Simulation summary

Formula	Symmetry	System	Theory	Remark	Result
Ca/Si co-doped rocksalt AlN with 4.17% Ca and 4.17% Si on the cation sites	-	stress-free, one quasi-random Al44Ca2Si2N48 cell	r²SCAN+rVV10	-	effective coordination number around Al 5.9; average first-shell bond length of Al 2.025 Å; effective coordination number around Si 6.0; average first-shell bond length of Si 1.948 Å; effective coordination number around Ca 6.0; average first-shell bond length of Ca 2.206 Å
self-supporting (110)-cut sheet of tetragonal anatase (I41/amd) TiO₂ made up of 8 layers of cations	-	bare	HSE06 on r²SCAN+rVV10 geometries	not checked against measurements; the k-mesh can miss a band edge	bulk-referenced electron affinity (average of the two surfaces) 4.24 eV
Ru (0001), bare	-	tetrakis(dimethylamido)hafnium adsorbed on a full inhibitor layer of benzenethiol (bound by PhSH → C6H5* + S* + ½ H2; 1.9 per nm²), 1.57 nm² cell	transition-state theory on optB88-vdW//r²SCAN+rVV10	not checked against measurements; with estimated vibrations	Arrhenius activation energy of molecular desorption at 250 °C 0.91 eV; log10(k_des/s⁻¹) for molecular desorption at 150 °C 8.2; log10(k_des/s⁻¹) for molecular desorption at 250 °C 10.3; log10(k_des/s⁻¹) for molecular desorption at 350 °C 11.7
an isolated pair of neutral Zn and Ag atoms	-	lowest electronic state found, the interaction energy over the bare nuclei's repulsion	scalar-relativistic r²SCAN	not checked against measurements	interatomic screening function at 0.7 Å separation 0.0220; interatomic screening function at 0.8 Å separation 0.0153; interatomic screening function at 0.9 Å separation 0.0108; interatomic screening function at 1 Å separation 0.00767; interatomic screening function at 1.1 Å separation 0.00541; interatomic screening function at 1.2 Å separation 0.00373
amorphous phase of In-Ga-Zn-O with 2:1:1 cation stoichiometry	-	O atom (bonded to 4 In; 3.36 Å from the defect) at interstitial H (charge -1; as a hydroxyl; nearest metals Zn at 2.4 Å, Ga at 2.9 Å, In at 2.9 Å, In at 2.9 Å and In at 3.0 Å)	r2SCAN	not checked against measurements; a learned potential made the glass; it may ionize in a larger cell; metals trap two of the electrons, and in HSE06 such forms are almost never as stable as charge +1; without the cell's charged background, about 0.2 eV higher per unit of positive charge; with the core hole its sign may differ	O 1s XPS binding energy shift (initial-state approximation) referenced to the mean of all O sites in the defect-free film -0.89 eV; O 1s binding energy shift without final-state effects, relative to the same atom in the absence of the defect -0.28 eV
copper oxide (Cu₂O)	Pn3̄m, #224	H interstitial (Hᵢ)	HSE06	-	dNN(H–Cu) at q = +1 1.78 Å; dNN(H–Cu) at q = 0 1.79 Å; dNN(H–Cu) at q = -1 1.58 Å
hafnium zirconium oxide (HfZrO₄)	Pc, #7	hafnium–oxygen divacancy (VHf–VO), an ordered alloy, in its lowest form at each charge	r2SCAN	not checked against measurements	Ω_rel for q = -3 with EF at the valence-band maximum 7.1 Å3; trace of the relaxation volume tensor for q = -3, EF at the CBM 0.8 Å3
bare WC(0001), ending in W	-	bis(ethylcyclopentadienyl)ruthenium adsorbed on a full inhibitor layer of aniline (bound by aniline → C6H6N* + ½ H2; 3.4 per nm²), 0.88 nm² cell	rev-vdW-DF2//r²SCAN+rVV10	not checked against measurements; crowded by its periodic images	E_ads of the molecule (negative = bound) -0.94 eV
AlSb	F-43m	interstitial Cr	r²SCAN+rVV10 with HSE06 band edges	a lower state may be missing; spin-orbit coupling matters here, and is left out; less sure for a partly filled d or f shell; a charge may not be stable	(2+/+) thermodynamic transition level above the valence band edge 0.03 eV; (2+/+) thermodynamic transition level below the conduction band edge 1.73 eV
dissociative (e,2e) ionization of gas-phase CoH(CO)₃ to CO⁺ and neutral CoH(CO)₂	-	-	PBE0-D3(BJ)//ωB97X-D3(BJ)	not checked against measurements; the double hybrid and the other functionals disagree	thermochemical threshold at 0 K 15.39 eV
isolated Zn adatom on Co(0001)	-	-	RPBE	-	shortest adatom–Co bond length at the saddle point of the hop with the lowest activation energy 2.45 Å; transition-state height above the clean surface's topmost atom, for the lowest-barrier hop 2.07 Å; q_Bader(TS), lowest-barrier hop 0.17 e; absolute value of the Hirshfeld-projected spin moment on the adatom, easiest-hop TS 0.04 μ_B
hydroxylated (1̄11) surface of monoclinic ZrO₂, bearing 4.5 bridging OH groups per square nanometre	-	reaction O-H* + Zr(NEtMe)4 → O-Zr(NEtMe)3* + HNEtMe (first ligand exchange), 1.33 nm² cell	rev-vdW-DF2//r²SCAN+rVV10	r2SCAN+rVV10 missed its lab check on barriers	effective energy barrier including the desorption step (largest climb from any state to any later state) 0.52 eV
gas-phase HCl activation by Co(CH₂CHCH₂)(CO)₂ through oxidative addition to yield CoH(CH₂CHCH₂)Cl(CO)₂	-	-	ωB97X-D3(BJ)	-	activation entropy ΔS‡ at 298 K and 1 bar for the singlet pathway from isolated reactants -144.8 J/(mol K); zero-point energy correction to the activation enthalpy from separated reactants (singlet pathway) 2.0 kJ/mol
Mo-doped In₂O₃ (Ia-3, 6.25% of In sites substituted, 1.9×10²¹ cm⁻³)	-	periodic array of neutral dopants, site beside 6 O, at the undoped r2SCAN lattice, site symmetry -3, no spin-orbit coupling	HSE06 on r²SCAN geometries	not checked against measurements	theoretical band gap of the pristine host 2.587 eV
Hf₀.₅Zr₀.₅O₂:Sr (6.25 cat%) in the monoclinic P21/c phase with compensating V_O on 3.12% of sites	-	clamped to the polar phase's (111) plane at +2% biaxial strain, in its own lowest orientation, one quasi-random Hf15Zr15Sr2O62 cell	PBEsol	not checked against measurements	average low-frequency dielectric constant at constant strain 20.5; static κ normal to the film at fixed strain, with the long axis about 55° and the 2-fold axis about 55° off the film normal and the normal in the obtuse angle 21.4; orientationally averaged ε∞ 5.15; smallest eigenvalue of the static εr tensor at zero strain change 17.3; intermediate principal value of the clamped static dielectric tensor 21.8; largest principal low-frequency dielectric constant, clamped (fixed strain) 22.4
B2 AlRh	-	-	RPBE + Boltzmann transport	the same calculation in r2SCAN missed its lab check	electron mean free path λ at 295 K, from the ρλ product and the phonon-limited resistivity 34.9 nm; current-weighted average mean free path of electrons at 295 K 50.1 nm
the gas-phase dissociative ionization e⁻ + GaMe3(NH3) → GaMe2(NH3)⁺ + CH3 + 2 e⁻	-	-	CCSD(T)//ωB97X-D3(BJ)	not checked against measurements	thermochemical threshold at 0 K 8.30 eV
β-Si₃N₄ (0001) with surface densities of 6.0 nm⁻² for NH₂ and 6.0 nm⁻² for NH	-	F atom (bonded to B; one of 3 alike) of intact adsorbed BF3, coverage 0.67 per nm²	HSE06 ΔSCF on r²SCAN+rVV10 geometries	its lab check passed, but had no case like this	F 1s binding energy (referenced to the vacuum level of the adsorbate-free surface, calibrated to one measured line) 689.69 eV
Si	-	substitutional Ge complexed with the Si self-interstitial (Ge(Si)–Siᵢ), charge +2, C2v symmetry	r2SCAN	-	mean Si–Si distance (defect Si to 4 neighbours, 64-site cell, 1 k-point) 2.457 Å; net μ_spin 0 μ_B
parallel H-MoTe₂ bilayer switching from AbA BcB to AbA CaC stacking by interlayer sliding	-	at -1% biaxial strain, sites lettered from the bottom, anions in capitals	LDA	not checked against measurements	fixed lattice constant (a = (1 + ε)a_monolayer at the applied strain ε) 3.430 Å; change in the electrostatic potential offset (upper vacuum plateau minus lower) 125.3 mV; 2D ferroelectric polarization (half the magnitude of the out-of-plane dipole change per area on switching) 0.555 pC/m; activation energy for interlayer sliding 24.66 meV per unit cell; area-normalised energy barrier to interlayer sliding 2.421 meV/Å²; max. interlayer shear stress 627 MPa
N_Si defect 4.5 Å beneath the Mo/Si-terminated tetragonal MoSi₂(110) surface	-	N relaxes off the site	rev-vdW-DF2	-	N height above the topmost atoms of the clean surface -4.58 Å; displacement Δr of N from its nominal lattice site 0.91 Å; shortest d(N–Si) 1.84 Å; shortest d(N–Mo) 2.22 Å; atoms-in-molecules (AIM) charge of nitrogen -1.53 e; maximum displacement of the host atoms 0.15 Å
gaseous CHI	-	name: iodomethylene	CCSD(T)//ωB97X-D3(BJ)	not checked against measurements	anion vertical detachment energy 1.78 eV
gas-phase dissociative ionization e⁻ + AlCl2(NMe3) → AlCl2 + NMe3⁺ + 2 e⁻	-	-	r²SCAN-D4//ωB97X-D3(BJ)	not checked against measurements	thermochemical threshold at 0 K 8.88 eV
aqueous-phase attack of the OH⁻ ion that cleaves the Si–N bond of Si(NH₂)₂F-NHSiH₃ (a cluster representing silicon nitride)	-	3 further explicit waters, etchant at 1 mol/L, associative path	ωB97M-V/C-PCM//B3LYP-D4	this method missed its lab check	Gibbs free energy of association of the separated reactants into the reactant complex at 25 °C 32.3 kJ/mol; ΔG_TS1 relative to the sum of the isolated reactants (Si–O bond making, T = 25 °C) 50.8 kJ/mol; relative free energy ΔG of the adduct IM1 at 25 °C (separated reactants taken as zero) -7.4 kJ/mol; Gibbs free energy change from the isolated reactants to the second transition state (hydrogen transfer) at 25 °C 33.8 kJ/mol; ΔG of the second intermediate vs. separated reactants (adduct, 25 °C) 27.2 kJ/mol; G(TS3, Si-N breaking + H transfer) − G(separated reactants) at 25 °C 27.0 kJ/mol